First-principles data

V_O near the a-Al$_{2}$O$_{3}$/a-SiO$_{2}$ interface, 1.2 Å into the amorphous Al2O3 from interface 1; HISS (remark: one site in one model; includes a wider rearrangement of the stack; an unsure charge correction; a lower structure may be missing; the same calculation in HSE06 missed its lab check); transition level above valence band of amorphous Al2O3 (+2/0) 4.66 eV